Calculated properties

The (100) surface of USbS (P4/nmm) (4.0 Å film) was studied in HSE06, where its largest local magnetic moment (spin contribution) equals 2.441 μ_B. A neutral vacant aluminum site (Va_{Al}) (next to 5 Al, 8 Fe and 1 Ta) in TaFe4Al3 (P4/mmm) (simulation box of 32 atoms) was studied in BEEF-vdW, where its mean density of states in a window of roughly ±0.4 eV centred on E_F equals 0.840 states/eV per atom, its spin polarization near E_F equals -33.24 % and its largest local magnetic moment (spin contribution) equals 2.172 μ_B. Within r2SCAN, iridium incorporated on the rhodium sublattice (Ir_{Rh}) in TiRhAl5 (P4/mmm) (substitution level 1/4) is found to have a lattice parameter along the a axis of 4.125 Å, a c-axis length of 6.587 Å, an average distance from the impurity site to the 8 nearest atoms of 2.493 Å and a ΔV/V (per-atom volumes) of 0.256 %. Within r²SCAN+D3(BJ), the InBi (100) surface (P4/nmm) (thickness t = 9.8 Å) (remark: doubtful) is found to have a mean density of states in a window of roughly ±0.2 eV centred on E_F of 0.330 states/eV per atom. A neutral Si vacancy (site 1 of 5) in SiSn (Imm2) (30-atom cell) was studied in HSE06, where its calculated HOMO-LUMO gap equals 0.000 eV. Within LDA, neutral antisite arsenic on the silicon sublattice (As_{Si}) (site 2 of 3) in a sheet of SiAs (simulation box of 36 atoms) is found to have a work function Φ of 4.13 eV. Within HSEsol, the CsCl-type OsAl (110) surface (thickness t = 12.7 Å) is found to have a work function Φ of 5.00 eV. Fe4Pt4Pd2MnNi5 (P2/m) was studied in PET-OMat-S (machine-learned potential), where its ΔE_f equals -0.15 eV per atom. Within HSE06, the Ca2LaIr (010) surface (Pnma) (thickness t = 9.6 Å) is found to have a work function Φ of 2.58 eV. The (10-10) surface of MnCo (P-3m1) (4.2 Å film) was studied in r2SCAN (remark: doubtful), where its specific surface energy equals 1.31 J/m². Within r²SCAN+SOC, the TiRhPtAu (100) surface (I-4m2) (thickness t = 5.9 Å) is found to have a mean density of states in a window of roughly ±0.2 eV centred on E_F of 0.809 states/eV per atom. Within PBEsol, the CdSnZnO3 (010) surface (P21/m) (thickness t = 8.8 Å) is found to have a calculated VBM–CBM gap of 0.78 eV. PdFe3CuNi2 (P1) was studied in MACE-MPA-0 (machine-learned potential), where its volume per atom equals 12.3 Å3/atom. Within r2SCAN, the SrRuIrSi2 (100) surface (I-4m2) (thickness t = 12.5 Å) is found to have a mean density of states in a window of roughly ±0.2 eV centred on E_F of 0.464 states/eV per atom. Within HSE12, the Sc3NO3 (010) surface (P21/m) (thickness t = 7.8 Å) is found to have a calculated VBM–CBM gap of 3.14 eV. Within optB88-vdW, the (100) surface of MgRu2Sn2 (P4/mbm) (11.2 Å film) is found to have a work function Φ of 4.61 eV.